DFT-PBEsol gives the (0 0 1) surface plane of orthorhombic Ir$_2$RhAl$_8$ intermetallic (space group #71) (17.1 Å thick layer) a work function of 4.68 eV.